DFT results

r2SCAN predicts that CaB<sub>4</sub>O<sub>7</sub> (calcium tetraborate) [Cmcm, No. 63] (+3.6% equibiaxial strain in (001), other strain components zero) has an electron effective mass m* of 0.67 m_e.
HISS gives Mo<sub>3</sub>Zn [Pm-3n, No. 223] (remark: doubtful: the k-mesh, or the interpolation on it, may be too coarse) an elastic stiffness constant C<sub>44</sub> of -75.74 GPa.
PET-OMAD-S+D3(BJ) (machine-learned potential) predicts that C6H3Cl3 [C2/c] has a V/N of 13.8 A^3/atom.
PBEsol predicts that ZrPd2Sb [P63/mmc] has an elastic stiffness constant C<sub>33</sub> of 210.6 GPa, an elastic stiffness constant C<sub>44</sub> of 45.91 GPa, a VRH Poisson's ratio of 0.371, an isotropic aggregate V<sub>P</sub> of 4.710 km s⁻¹, a transverse sound velocity v<sub>t</sub> of the polycrystalline aggregate of 2.130 km s⁻¹ and a θ<sub>D</sub> from the mean sound velocity of 271.6 K.
r2SCAN gives Ta<sub>2</sub>Si (ditantalum silicide) [I4/mcm, No. 140] (uniaxial strain ∥ [100]: +0.8%) a c of 5.035 Å, a mass per unit volume of 13.44 g/cm^3, an average nearest-neighbor distance of 2.595 Å, a shortest bond length from Ta to its first coordination sphere of 2.634 Å, a distance from Ta to its farthest first-shell neighbor of 3.291 Å and a ⟨ε<sub>⊥</sub>⟩ of -0.252 %. Experimentally, unstrained Ta2Si (Al2Cu type, tetragonal, I4/mcm) has a = 6.157, c = 5.039 Å. Experimentally, unstrained Ta2Si (tetragonal, I4/mcm) has a density of 13.54 g/cm³ (theoretical density).
HSE06 gives Hf<sub>5</sub>Pb [Cmmm, No. 65] a V/N of 22.7 A^3/atom.
r2SCAN gives In<sub>5</sub>P<sub>2</sub>AsSb<sub>2</sub> [I-4m2, No. 119] an elastic stiffness constant C<sub>44</sub> of 35.15 GPa, a VRH Poisson's ratio of 0.286, a theoretical Vickers hardness (H<sub>v</sub>, empirical model) of 4.109 GPa, an isotropic aggregate V<sub>P</sub> of 4.135 km s⁻¹, a transverse sound velocity v<sub>t</sub> of the polycrystalline aggregate of 2.264 km s⁻¹ and a θ<sub>D</sub> from the mean sound velocity of 242.3 K.
PBEsol gives CaMnAl<sub>6</sub> [P4/mmm, No. 123] a net magnetization of 0.30 μ_B/atom.
PBEsol gives MgBeSi2As4 [I-4] a formation energy of -0.20 eV atom⁻¹.
Stillinger-Weber (force field) predicts that Cd<sub>4</sub>HgZnTe<sub>6</sub> [P3m1, No. 156] has a V/N of 32.9 A^3/atom.
r2SCAN predicts that GaAl<sub>3</sub>BP<sub>5</sub> [R3m, No. 160] ((10-10) biaxial strain, ε = +1%) has a c of 46.75 Å, a mass per unit volume of 2.764 g/cm^3, an average nearest-neighbor distance of 2.249 Å, a shortest bond length from B to its first coordination sphere of 1.981 Å, a distance from B to its farthest first-shell neighbor of 1.981 Å and a strain perpendicular to the (10-10) plane of -0.634 %.
LDA predicts that Ag<sub>2</sub>S<sub>3</sub> [R-3m, No. 166] (at 2.5 GPa) has a V/N of 16.5 A^3/atom.